Computed values

1. GB diffusion of P in bcc Mo (along the Σ5(210)[001] STGB): RPBE (remark: the same calculation in r2SCAN missed its lab check) relative energy of substitutional P, referenced to the most stable P state there 0.00 eV, energy of the P–vacancy pair on the Mo lattice sites above the P ground-state configuration there 1.34 eV
2. P migration along the N-terminated Cu(111)/TiN(111) coincidence interface, matched at 4:3 surface cells, rotated by 30°, TiN strained by -2.4% and -2.4%: DFT (r2SCAN) (remark: this method missed its lab check; an idealized interface) relative energy of substitutional P, referenced to the most stable P state there 0.00 eV, energy of the P–vacancy pair on the Cu lattice sites above the P ground-state configuration there 0.12 eV, E(P interstitial or interstitialcy) − E(most stable P state there) 2.16 eV